Calculated properties

* amorphous InGaZnO_x (In/Ga/Zn molar ratio 2/3/1), Ga atom (bonded to 4 O at 1.84 to 1.92 Å) (the higher in coupling of 2 such), defect-free, melt-quenched sample 6: LAK on r²SCAN geometries (remark: such values missed their lab check; a learned potential made the glass) quadrupole coupling C_Q of ⁷¹Ga 21.9 MHz
* amorphous InGaZnO_x (In/Ga/Zn molar ratio 3/2/1), Ga atom (bonded to 4 O at 1.85 to 1.91 Å), defect-free, melt-quenched sample 6: r²SCAN with semicore states (remark: such values missed their lab check; a learned potential made the glass) quadrupole coupling C_Q of ⁷¹Ga 20.4 MHz
* amorphous-phase Ga2O3, Ga atom (bonded to 6 O; 3.85 Å from the defect) at interstitial H (charge -1; as H on metal; nearest metals Ga at 1.7 Å, Ga at 1.9 Å, Ga at 2.8 Å, Ga at 3.2 Å and Ga at 3.3 Å): HSE06 on r²SCAN geometries (remark: such values missed their lab check; a learned potential made the glass; usually not the lowest form at this charge) quadrupole coupling C_Q of ⁷¹Ga 20.0 MHz
* a-In-Ga-O (cation ratio In:Ga = 1:2), Ga atom (bonded to 5 O; 3.61 Å from the defect) at an O vacancy (charge 0; the missing O was bonded to 3 Ga; nearest metals Ga at 1.5 Å, Ga at 1.6 Å, Ga at 2.6 Å, In at 3.1 Å and Ga at 3.4 Å): r2SCAN meta-GGA (remark: such values missed their lab check; a learned potential made the glass) quadrupole coupling C_Q of ⁷¹Ga -16.9 MHz, field-gradient asymmetry η 0.14
* a-Ga-Zn-O (cation ratio Ga:Zn = 1:2), Ga atom (bonded to 5 O; 3.47 Å from the defect) at an O vacancy holding one H (charge +1; as H on metal; the missing O was bonded to 4 Zn; nearest metals Zn at 1.7 Å, Zn at 1.9 Å, Zn at 2.1 Å, Zn at 2.4 Å and Zn at 3.4 Å): LAK on r²SCAN geometries (remark: such values missed their lab check; a learned potential made the glass) quadrupole coupling C_Q of ⁷¹Ga 21.3 MHz
* a-In-Ga-O (cation ratio In:Ga = 1:5), Ga atom (bonded to 5 O; 3.71 Å from the defect) at an O vacancy holding one H (charge +1; as H on metal; the missing O was bonded to 3 Ga; nearest metals Ga at 2.0 Å, Ga at 2.1 Å, Ga at 2.2 Å, In at 3.5 Å and In at 3.7 Å): LAK on r²SCAN geometries (remark: such values missed their lab check; a learned potential made the glass) quadrupole coupling C_Q of ⁷¹Ga 13.4 MHz
* amorphous In-Ga-Zn oxide (In:Ga:Zn = 5:1:6), Ga atom (bonded to 5 O; 3.66 Å from the defect) at an O vacancy with one H 2.7 Å away (charge -1; as H on metal; the missing O was bonded to 1 In and 3 Zn; the metals nearest to the vacant site are Zn at 1.6 Å, Zn at 1.8 Å, In at 2.0 Å, Zn at 2.2 Å and Zn at 3.1 Å): LAK on r²SCAN geometries (remark: such values missed their lab check; a learned potential made the glass; it may ionize in a larger cell; metals trap two of the electrons, and in HSE06 such forms are almost never as stable as charge +1) quadrupole coupling C_Q of ⁷¹Ga -22.1 MHz
* amorphous In-Ga oxide (In:Ga = 2:1), Ga atom (bonded to 4 O; 3.22 Å from the defect) at an O vacancy with one H 4.4 Å away (charge +1; as H on metal; the missing O was bonded to 1 In and 2 Ga; the metals nearest to the vacant site are Ga at 2.1 Å, Ga at 2.5 Å, In at 2.7 Å, In at 3.1 Å and Ga at 3.2 Å): LAK on r²SCAN geometries (remark: such values missed their lab check; a learned potential made the glass; the sign means little, as η is near 1) quadrupole coupling C_Q of ⁷¹Ga 15.3 MHz
* a-In-Ga-O (cation ratio In:Ga = 1:1), Ga atom (bonded to 5 O at 1.85 to 2.20 Å), defect-free, melt-quenched sample 6: LAK on r²SCAN geometries (remark: such values missed their lab check; a learned potential made the glass) quadrupole coupling C_Q of ⁷¹Ga 22.3 MHz
* amorphous InGaZnO_x (In/Ga/Zn molar ratio 1/3/6), Ga atom (bonded to 4 O at 1.81 to 1.83 Å), defect-free, melt-quenched sample 8: r²SCAN with semicore states (remark: such values missed their lab check; a learned potential made the glass) quadrupole coupling C_Q of ⁷¹Ga -5.2 MHz
* amorphous InGaZnO_x (In/Ga/Zn molar ratio 1/3/2), Ga atom (bonded to 4 O; 2.95 Å from the defect) at an O vacancy (charge +2; the missing O was bonded to 2 Ga and 1 Zn; nearest metals Ga at 2.0 Å, Zn at 2.2 Å, Ga at 2.2 Å, Ga at 2.9 Å and Ga at 2.9 Å): HSE06 on r²SCAN geometries (remark: such values missed their lab check; a learned potential made the glass) quadrupole coupling C_Q of ⁷¹Ga 23.8 MHz
* a-Ga-Zn-O (cation ratio Ga:Zn = 5:1), Ga atom (bonded to 4 O; 3.77 Å from the defect) at interstitial H (charge -1; as a hydroxyl; nearest metals Ga at 2.4 Å, Ga at 2.6 Å, Zn at 2.7 Å, Ga at 3.0 Å and Ga at 3.2 Å): LAK on r²SCAN geometries (remark: such values missed their lab check; a learned potential made the glass; metals trap two of the electrons; includes a lasting rearrangement of the glass) quadrupole coupling C_Q of ⁷¹Ga 24.7 MHz
* amorphous In-Ga-Zn oxide (In:Ga:Zn = 1:4:1), Ga atom (bonded to 5 O; 3.81 Å from the defect) at interstitial H (charge -1; as a hydroxyl; nearest metals Ga at 2.3 Å, Zn at 2.6 Å, Ga at 2.6 Å, In at 2.8 Å and Zn at 2.9 Å): r2SCAN meta-GGA (remark: such values missed their lab check; a learned potential made the glass; metals trap two of the electrons, and in HSE06 such forms are almost never as stable as charge +1; includes a lasting rearrangement of the glass) quadrupole coupling C_Q of ⁷¹Ga -10.3 MHz, field-gradient asymmetry η 0.06
* amorphous In-Ga-Zn oxide (In:Ga:Zn = 2:1:1), Ga atom (bonded to 4 O; 3.63 Å from the defect) at an O vacancy with one H 2.3 Å away (charge -1; as H on metal; the missing O was bonded to 1 In, 1 Ga and 1 Zn; the metals nearest to the vacant site are Ga at 1.6 Å, In at 1.8 Å, Zn at 2.6 Å, Zn at 2.9 Å and Ga at 3.4 Å): LAK on r²SCAN geometries (remark: such values missed their lab check; a learned potential made the glass; metals trap two of the electrons, and in HSE06 such forms are almost never as stable as charge +1) quadrupole coupling C_Q of ⁷¹Ga -10.6 MHz
* a-InGaZnO4 model prepared by cooling at 3 K/ps, Ga atom (bonded to 4 O; 3.70 Å from the defect) at an O vacancy (charge +2; the missing O was bonded to 1 In, 1 Ga and 1 Zn; nearest metals In at 2.1 Å, Ga at 2.4 Å, Zn at 2.7 Å, Ga at 3.6 Å and Ga at 3.7 Å): HSE06 on r²SCAN geometries (remark: such values missed their lab check; a learned potential made the glass; includes a lasting rearrangement of the glass) quadrupole coupling C_Q of ⁷¹Ga 13.2 MHz
* a-Ga-Zn-O (cation ratio Ga:Zn = 1:1), Ga atom (with a share of the trapped electrons; neighbours O at 1.88, 1.90 and 1.91 Å; nearest metal Ga at 2.41 Å; 4.21 Å from the defect) at interstitial H (charge -1; as a hydroxyl; nearest metals Zn at 2.2 Å, Zn at 2.5 Å, Ga at 2.7 Å, Ga at 2.8 Å and Ga at 3.0 Å): LAK on r²SCAN geometries (remark: such values missed their lab check; a learned potential made the glass; metals trap two of the electrons) quadrupole coupling C_Q of ⁷¹Ga -24.2 MHz, field-gradient asymmetry η 0.27
* amorphous InGaZnO_x (In/Ga/Zn molar ratio 1/1/4), Ga atom (with a share of the trapped electrons; neighbours O at 1.91, 1.93 and 1.95 Å; nearest metal Zn at 2.52 Å; 2.56 Å from the defect) at interstitial H (charge -1; as a hydroxyl; nearest metals Zn at 2.4 Å, Ga at 2.6 Å, Zn at 2.6 Å, Ga at 2.7 Å and Zn at 2.8 Å): LAK on r²SCAN geometries (remark: such values missed their lab check; a learned potential made the glass; the structure isn't a minimum in HSE06; it may ionize in a larger cell; metals trap two of the electrons, and in HSE06 such forms are almost never as stable as charge +1; includes a lasting rearrangement of the glass) quadrupole coupling C_Q of ⁷¹Ga -28.0 MHz, field-gradient asymmetry η 0.44
* a-In-Ga-O (cation ratio In:Ga = 3:1), Ga atom (bonded to 5 O; 2.40 Å from the defect) at interstitial H (charge +1; as a hydroxyl; nearest metals Ga at 2.4 Å, In at 2.6 Å, In at 2.7 Å, In at 2.9 Å and In at 3.1 Å): LAK on r²SCAN geometries (remark: such values missed their lab check; a learned potential made the glass) quadrupole coupling C_Q of ⁷¹Ga 15.1 MHz
* amorphous InGaZnO_x (In/Ga/Zn molar ratio 4/2/3), Ga atom (neighbours O at 1.84 and 1.88 Å; H at 1.56 and 1.67 Å; nearest metal Zn at 2.93 Å; 1.55 Å from the defect) at an O vacancy holding two H (charge 0; as two H on metals; the missing O was bonded to 1 In, 1 Ga and 2 Zn; nearest metals Ga at 1.6 Å, Zn at 1.9 Å, In at 2.5 Å, Zn at 2.7 Å and Zn at 3.4 Å): LAK on r²SCAN geometries (remark: such values missed their lab check; a learned potential made the glass) quadrupole coupling C_Q of ⁷¹Ga -21.4 MHz, field-gradient asymmetry η 0.08
* amorphous InGaZnO_x (In/Ga/Zn molar ratio 1/2/1), Ga atom (bonded to 4 O at 1.84 to 1.87 Å) (the lower in coupling of 2 such), defect-free, melt-quenched sample 7: r²SCAN with semicore states (remark: such values missed their lab check; a learned potential made the glass; the sign means little, as η is near 1) quadrupole coupling C_Q of ⁷¹Ga 10.7 MHz
* a-Ga-Zn-O (cation ratio Ga:Zn = 2:1), Ga atom (bonded to 4 O; 3.31 Å from the defect) at an O vacancy (charge 0; the missing O was bonded to 2 Ga and 1 Zn; nearest metals Ga at 1.5 Å, Ga at 1.6 Å, Zn at 3.3 Å, Ga at 3.3 Å and Ga at 3.5 Å): HSE06 on r²SCAN geometries (remark: such values missed their lab check; a learned potential made the glass) quadrupole coupling C_Q of ⁷¹Ga -13.6 MHz
* amorphous InGaZnO_x (In/Ga/Zn molar ratio 3/1/1), Ga atom (bonded to 5 O; 3.81 Å from the defect) at an O vacancy with one H 2.2 Å away (charge -1; as H on metal; the missing O was bonded to 4 In; the metals nearest to the vacant site are In at 1.8 Å, In at 2.0 Å, In at 2.4 Å, In at 2.6 Å and In at 3.7 Å): HSE06 on r²SCAN geometries (remark: such values missed their lab check; a learned potential made the glass; it may ionize in a larger cell; metals trap two of the electrons, and in HSE06 such forms are almost never as stable as charge +1) quadrupole coupling C_Q of ⁷¹Ga -16.8 MHz